Compound  Symmetry  Case  Method  Peak thermoelectric power factor per relaxation time at 300 K [×10¹⁰ W/(m K² s)]  Peak thermoelectric power factor per relaxation time at 600 K [×10¹⁰ W/(m K² s)]  Peak thermoelectric power factor per relaxation time at 900 K [×10¹⁰ W/(m K² s)]
cubic Bi₁₂GeO₂₀  I23, no. 197  electrons in the conduction band  HSE06 with spin–orbit coupling  6.5  14  19